Calculated properties

* Ag1 Co3 Nb1 Ta1 (No. 160): vdW-DF2 lowest zone-centre optic mode frequency (negative when imaginary) -79.43 1/cm
* TiAl2 (Cmmm): HSE06 lowest zone-centre optic mode frequency (negative when imaginary) 223.8 1/cm
* F3 O4 P1 Sn3 (No. 1), on the lattice of Ge3PO4F3: PBEsol lowest zone-centre optic mode frequency (negative when imaginary) 63.83 1/cm, average ε∞ 3.792, static refractive index n(0) averaged over directions 1.947
* Bi2 O6 Pb1 Sn1 (No. 146): PBEsol lowest zone-centre optic mode frequency (negative when imaginary) 74.98 1/cm, average ε∞ 6.808, static refractive index n(0) averaged over directions 2.609, birefringence Δn (ne − no) -0.108
* Al4 Fe1 Ni3 (No. 123), +2.4% biaxial strain in the (100) plane: PET-OMAD-S (machine-learned potential) lowest zone-centre optic mode frequency (negative when imaginary) 115.0 1/cm
* PbZnSe2 (Pmn21): r2SCAN lowest zone-centre optic mode frequency (negative when imaginary) 26.42 1/cm
* Al2 Ga1 P3 (No. 36): PBEsol lowest zone-centre optic mode frequency (negative when imaginary) 79.05 1/cm, Tr(κL)/3 at room temperature 36.56 W m-1 K-1, mean phonon thermal conductivity κph at room temperature, excluding phonon-isotope scattering 37.29 W m-1 K-1
* Ca2 Hf1 O6 Sn1 (No. 12), on the lattice of Sr2HfSnO6: PBEsol lowest zone-centre optic mode frequency (negative when imaginary) 52.01 1/cm, average ε∞ 4.380, static refractive index n(0) averaged over directions 2.093
* Cd1 O6 Sr5 (No. 12): r2SCAN lowest zone-centre optic mode frequency (negative when imaginary) 79.60 1/cm, average ε∞ 3.816, static refractive index n(0) averaged over directions 1.953
* KRb3Pd2H4 (Amm2), -1.6% uniaxial strain along [010]: HSE06 lowest zone-centre optic mode frequency (negative when imaginary) 43.15 1/cm
* As5 Ga4 In2 P1 (No. 25): PBEsol lowest zone-centre optic mode frequency (negative when imaginary) 46.96 1/cm
* Ca1 Mg3 O2 S2 (No. 5): PBEsol lowest zone-centre optic mode frequency (negative when imaginary) 139.3 1/cm, average ε∞ 4.400, static refractive index n(0) averaged over directions 2.098
* Ce1 Ir1 Pt1 (No. 74): PBEsol lowest zone-centre optic mode frequency (negative when imaginary) 40.81 1/cm
* LN-type zinc metastannate, +1.5% uniaxial strain along [1-100]: r2SCAN lowest zone-centre optic mode frequency (negative when imaginary) 108.5 1/cm, average ε∞ 4.353, static refractive index n(0) averaged over directions 2.087
* Al1 B3 N4 (No. 215), at 8 GPa: r2SCAN lowest zone-centre optic mode frequency (negative when imaginary) 475.5 1/cm, Tr(κL)/3 at room temperature 167.3 W m-1 K-1, mean phonon thermal conductivity κph at room temperature, excluding phonon-isotope scattering 177.8 W m-1 K-1
* aluminum tantalate (No. 12): PBEsol lowest zone-centre optic mode frequency (negative when imaginary) 93.21 1/cm, average ε∞ 3.912, static refractive index n(0) averaged over directions 1.978